Crystal	Symmetry	Method	Theoretical Eg^dir − Eg (optimally tuned hybrid) [eV]
scheelite-type WBaO4	I4_1/a, no. 88	an optimally tuned hybrid (PBE-based, with a spin-orbit correction)	0.06